Calculated properties

an optimally tuned hybrid with spin-orbit coupling predicts that Sr2Ca(BO3)2 (C2/m) has a calculated band gap E_g of 7.20 eV.